First-principles data

1. BaNiAs [P-6m2]: HSE (remark: without LO-TO splitting) top zone-centre optical mode 224 1/cm
2. ScInS2 [R3m], -2.4% biaxial strain in the (0001) plane: PET-OMAD-S (machine-learned potential) mean atomic volume 20.8 Å³ per atom
3. CsInBiH [No. 156]: GGA-PBEsol mean atomic volume 32.3 Å³ per atom
4. ordered In0.2Al0.8N [No. 44], under biaxial strain of -1% in the (001) plane: PET-MAD-S 1.6 (machine-learned potential) elastic strain energy 1.968 meV/atom, avg. in-plane stress (+ = tension) -2.799 GPa
5. Ge2W [No. 139]: GGA-PBEsol density of electronic states g(E) within roughly 0.2 eV on either side of the Fermi level 0.282 states/eV per atom, average Fermi velocity 4.664 10⁵ m/s, direction-averaged Drude plasma frequency 3.377 eV, in-plane Drude plasma frequency 2.908 eV, intraband plasma frequency ω_p (E ∥ c) 4.161 eV, ρ × λ (directional average) 21.55 10⁻¹⁶ Ω m²
6. Ag2In2TeSe3 [C2]: SevenNet-0 (machine-learned potential) bulk modulus K 39 GPa
7. Heusler TiNi2Sn: MACE-MPA-0 (machine-learned potential) (remark: without LO-TO splitting) top zone-centre optical mode 202 1/cm
8. Rb2SeBr4 [I4/mmm]: GW (G0W0 from PBEsol) computed band gap 4.03 eV
9. BeMg3STe3 [R3m]: GGA-PBEsol (remark: without LO-TO splitting) top zone-centre optical mode 440 1/cm
10. NbOFBr2 [C2]: HSE06+D3(BJ) computed band gap 3.40 eV
11. ScAsO4 [No. 14]: GGA-PBEsol hole effective mass m_h* harmonically averaged over directions 2.040 mₑ, Hill-averaged shear modulus G_H 112.0 GPa, modulus of elasticity (Hill average) 282.5 GPa, Poisson's ratio (Voigt–Reuss–Hill average) 0.261, speed of sound (longitudinal, polycrystalline) 8.439 km s⁻¹
12. ZrTa3Si2 [No. 42]: GGA-PBEsol computed band gap 0.00 eV